DFT results

Formula & Symmetry & Theory & Total magnetic moment per atom [μB/atom] \\
\hline
defect stannite ZnIn2Se4 & I-42m & DFT (r2SCAN) & 0.00 \\
Si2As2Te & Cc & DFT (r2SCAN) & 0.00 \\